Computed values

Task: estimate the r2SCAN+rVV10//rev-vdW-DF2 result for the elementary step COH* + * → CO* + H* on Mo(321) (remark: the same calculation in rev-vdW-DF2 missed its lab check).
Answer: activation barrier from the adsorbed reactant 0.54 eV